Calculated properties

r²SCAN run on ordered Mg0.25Cd0.75F2 [Immm] finished: frequency of the lowest Γ-point optical mode (negative values denote imaginary frequencies) = 28.28 cm-1, average electronic part of the relative permittivity = 2.315, zero-frequency electronic refractive index (directional average) = 1.521
r²SCAN run on white tin (Sn), +2% equibiaxial strain in (110), other strain components zero finished: frequency of the lowest Γ-point optical mode (negative values denote imaginary frequencies) = 48.30 cm-1
PBEsol run on ordered PtSe0.5S0.5 [Fmmm], -2.25% strain along the [100] axis, no transverse cell relaxation finished: frequency of the lowest Γ-point optical mode (negative values denote imaginary frequencies) = 63.87 cm-1
r²SCAN run on ZnCdSn2O6 [R3] finished: frequency of the lowest Γ-point optical mode (negative values denote imaginary frequencies) = 98.91 cm-1, average electronic part of the relative permittivity = 4.450, zero-frequency electronic refractive index (directional average) = 2.110
PBEsol run on Ba2LaNbO6 [C2/m], uniaxially strained by -1% along [100] finished: frequency of the lowest Γ-point optical mode (negative values denote imaginary frequencies) = 65.19 cm-1
HSE06 run on Cd3Zn4Se7 [R3m], (0001) biaxial strain, ε = +1% finished: frequency of the lowest Γ-point optical mode (negative values denote imaginary frequencies) = 22.91 cm-1
r²SCAN run on Ba2ScAuO6 [Fm-3m] finished: frequency of the lowest Γ-point optical mode (negative values denote imaginary frequencies) = 120.6 cm-1, Tr(κ_L)/3 at room temperature = 6.987 W m-1 K-1, directionally averaged lattice thermal conductivity at room temperature without isotope scattering = 7.011 W m-1 K-1
MACE-MPA-0 (machine-learned potential) run on InGa2BP4 [Pm] finished: frequency of the lowest Γ-point optical mode (negative values denote imaginary frequencies) = 63.10 cm-1